First-principles data

- Ga2AlAsSb2 (F222): r²SCAN average volume per atom 21.9 Å³/atom
- RbNaO6 (I222): GGA-PBE average volume per atom 16.7 Å³/atom
- Ta2O5 (010) surface (Cmmm), slab thickness = 19.5 Å: HSE06@PBE theoretical electronic band gap 2.85 eV [experimental value: bulk Ta2O5 (phase not stated): band gap 4.0 eV (approximate)]
- GeSiO4 (I41md), B_Ge, substituted fraction x = 1/6: SCAN (remark: doubtful: it includes the strain energy of another functional's geometry) substitution energy E_sub 2.17 eV
- ilmenite-type ZnGeO3, Ag_Zn, substituted fraction x = 1/8: LDA total magnetization of the cell 1 μB, maximum atom-resolved spin moment 0.400 μB
- RuPt4, (001) surface slab, thickness ≈ 14 Å, indexed as {110} in the underlying cubic cell, Au substituted for the outermost Pt: GGA-PBEsol WF 4.85 eV
- LiAsF6 (R-3), Sn_As, substituted fraction x = 1/4: WC total magnetization of the cell 1 μB, maximum atom-resolved spin moment 0.126 μB
- Mo2SeTe3 (P3m1), V_Se^{0}, 24-site supercell: rev-vdW-DF2 total magnetization of the cell 0.022 μB, maximum atom-resolved spin moment 0.006 μB
- LaOI (P4/nmm), sheet, 1 layer: PBE+D3(BJ) cleavage energy E_cl 0.32 J m⁻²
- TaC (P63mc), (11-20) surface, 5.1 Å film: GGA-PBE mean distance to the closest neighbouring atom 2.034 Å, z_max − z_min of the slab's atomic positions 3.567 Å, smallest interatomic separation 2.006 Å
- CrSBr (Pmmn), nanosheet, 2-layer slab: rev-vdW-DF2 electron affinity (EA) 5.54 eV
- ThAu2 (P6/mmm), Au_Th^{0}, 36-site supercell: r²SCAN near-Fermi-level density of states (DOS, window half-width ≈ 0.4 eV) 0.635 states/eV per atom
- ZrSSe (P-3m1), nanosheet, 1-layer-thick film: rev-vdW-DF2 mean distance to the closest neighbouring atom 2.606 Å, geometric thickness (center to center of the outermost atoms) 3.027 Å, lattice constant a 3.718 Å
- ZrTiNb2N4 (C2/m): rev-vdW-DF2 theoretical electronic band gap 0.00 eV
- Li2TaNbO6 (C2): MACE-MPA-0 (machine-learned potential) average volume per atom 12.6 Å³/atom
- tetragonal CrB (110) surface (I41/amd), slab thickness = 4.1 Å: GGA-PBEsol WF 5.14 eV [experimental value: CrB (Cmcm): work function 3.03 eV (298 K)]
- GaAlO3 (R-3), Pb_Ga, substituted fraction x = 1/8: GGA-PBE (remark: doubtful) substitution energy E_sub 4.41 eV
- La6In8ICl (I4/m): r²SCAN+D4 (remark: doubtful: it includes the strain energy of another functional's geometry) mixing enthalpy with respect to I4/mcm La3In4Cl and I4/mcm La3In4I -7.866 meV/atom
- GaAlNP (R3m), (11-20) surface, 10.3 Å film: GGA-PBEsol electron affinity (EA) 4.40 eV
- Li18Si5Ge3 (P3m1): PW91 average volume per atom 15.5 Å³/atom
- NbAs2 (110) surface (I4/mmm), slab thickness = 7.2 Å: GGA-PBEsol mean distance to the closest neighbouring atom 2.651 Å, z_max − z_min of the slab's atomic positions 5.048 Å, smallest interatomic separation 2.591 Å
- In2Al2SbPAs2 (Pm): LAK electron effective mass m* 0.16 m_0
- Na4Ag4SeSTe2 (I4mm): GGA-PBEsol Voigt–Reuss–Hill shear modulus 15.73 GPa, isotropic Young's modulus in the Voigt–Reuss–Hill (VRH) scheme 41.47 GPa, maximum phonon frequency at Γ (simulation cell) 196.3 cm^-1, mixing enthalpy with respect to P4mm Na2Ag2SeTe and P4mm Na2Ag2STe 0.575 meV/atom, Poisson's ratio from the Hill-averaged bulk and shear moduli 0.318, longitudinal sound velocity v_l (polycrystalline) 3.285 km/s
- WSiC2 (P63mc), V_W^{0}, 32-site supercell: GGA-PBEsol average outward movement of the atoms coordinating the defect site 0.158 Å, displacement d_max of the most displaced host atom 0.509 Å
- LiNbO2 (11-20) surface (P63/mmc), slab thickness = 7.2 Å: r²SCAN E_vac − E_VBM 3.03 eV
- Th2SiGe (Pmc21): GGA-PBEsol near-Fermi-level density of states (DOS, window half-width ≈ 0.2 eV) 0.627 states/eV per atom, Voigt–Reuss–Hill shear modulus 39.22 GPa, isotropic Young's modulus in the Voigt–Reuss–Hill (VRH) scheme 104.0 GPa, Poisson's ratio from the Hill-averaged bulk and shear moduli 0.326, longitudinal sound velocity v_l (polycrystalline) 3.956 km/s, v_t (polycrystal) 2.011 km/s
- ReAg2Cl6 (R-3), nanosheet, 2-layer slab: rev-vdW-DF2 electron affinity (EA) 5.68 eV
- NbMoN2 (P3m1), Zr_Nb (site 2 of 2), substituted fraction x = 1/8: r²SCAN substitution energy E_sub -0.75 eV
- AlGaBN3 (Pm): RPBE (remark: doubtful: it includes the strain energy of another functional's geometry) mixing enthalpy with respect to P3m1 AlB2N3 and P3m1 AlGa2N3 98.61 meV/atom
- InAl3O6 (R3): GGA-PBEsol ΔE_f -2.70 eV atom⁻¹
- VPt3 (Pm-3m), (111) surface, 9.0 Å film: GGA-PBE mean distance to the closest neighbouring atom 2.640 Å, z_max − z_min of the slab's atomic positions 6.810 Å, smallest interatomic separation 2.594 Å
- TaSi2, (0001) surface slab, ~9 Å thick, outermost Si replaced by Sn: GGA-PBEsol mean distance to the closest neighbouring atom 2.599 Å, geometric thickness (center to center of the outermost atoms) 7.687 Å, substituent–host nearest-neighbor distance in the film 2.835 Å